Computed values

## Nb3WMo6 (space group P21/m), (100) surface, 15.0 Å film
HSE03 results
theoretical band gap: 0.00 eV

## Mg2MoWSe8 (space group P2)
HSE06 results
theoretical band gap: 0.00 eV